DFT results

- trigonal ZrTi₂S₆ in P3̄1m, no. 162: DFT (r2SCAN) net magnetization 0.00 Bohr magnetons per atom
- monoclinic Zn₂P₂Se₆ in C2/m, no. 12: r²SCAN+rVV10 net magnetization 0.00 Bohr magnetons per atom
- LiLuHg2 in Fm-3m: DFT (r2SCAN) net magnetization 0.00 Bohr magnetons per atom
- trigonal MgSn₂F₆ in P3m1, no. 156: r²SCAN+rVV10 net magnetization 0.00 Bohr magnetons per atom
- Rh₃In₂S₂ shandite: DFT (r2SCAN) net magnetization 0.00 Bohr magnetons per atom
- AlB2-type ThNi₂: DFT (r2SCAN) net magnetization 0.00 Bohr magnetons per atom
- rhombohedral KZn₄As₃ in R3̄m, no. 166: DFT (r2SCAN) net magnetization 0.00 Bohr magnetons per atom
- monoclinic CsLiO in P2₁/c, no. 14: DFT (r2SCAN) net magnetization 0.00 Bohr magnetons per atom
- hexagonal CaPb₂F₆ in P6̄2m, no. 189: DFT (r2SCAN) net magnetization 0.00 Bohr magnetons per atom
- YSBr in Pmmn: optB86b-vdW net magnetization 0.00 Bohr magnetons per atom
- hexagonal ordered Cs₀.₅K₀.₅Au in P6̄m2, no. 187: r²SCAN+rVV10 net magnetization 0.00 Bohr magnetons per atom
- tetragonal Ti₄Tc in I4/m, no. 87: DFT (r2SCAN) net magnetization 0.00 Bohr magnetons per atom
- SrLaAu4 in Imm2: DFT (r2SCAN) net magnetization 0.00 Bohr magnetons per atom
- cubic Tl₂HfCl₆ in Fm3̄m, no. 225: r²SCAN+rVV10 net magnetization 0.00 Bohr magnetons per atom
- orthorhombic TcPd₂ in Immm, no. 71: DFT-PBEsol net magnetization 0.00 Bohr magnetons per atom
- Heusler ScPd₂Al in Fm3̄m, no. 225: DFT (r2SCAN) net magnetization 0.00 Bohr magnetons per atom
- LiAs in P212121: DFT (r2SCAN) net magnetization 0.00 Bohr magnetons per atom
- tetragonal RbAgTe in P4/nmm, no. 129: HSE06+D3 net magnetization 0.00 Bohr magnetons per atom
- orthorhombic ZnBeGe₂O₆ in C222, no. 21: DFT (r2SCAN) net magnetization 0.00 Bohr magnetons per atom
- TlHCl2 in I4/mcm: r²SCAN+rVV10 net magnetization 0.00 Bohr magnetons per atom
- ZrCl3 in R-3c: r²SCAN+D4 net magnetization 0.00 Bohr magnetons per atom
- tetragonal CaTh₃As₄ in P4/mmm, no. 123: DFT (r2SCAN) net magnetization 0.00 Bohr magnetons per atom
- Cu4CdSeI4 in I-4m2: HSE06+D3 net magnetization 0.00 Bohr magnetons per atom
- rhombohedral Ra₂SbI in R3̄m, no. 166: r²SCAN+rVV10 net magnetization 0.00 Bohr magnetons per atom